Calculated properties

Sr2PbSi2 in #65 / DFT (r2SCAN) / volume: 28.0 Å³/atom